Q: What does r²SCAN give for CdAu4Pd7 (P-1, no. 2)?
A: The shear modulus is 47 GPa and the E is 128 GPa.

Task: estimate the r2SCAN+U result for the (010) surface of CuMnVO4 (Cmcm).
Answer: valence band maximum below the vacuum level 6.31 eV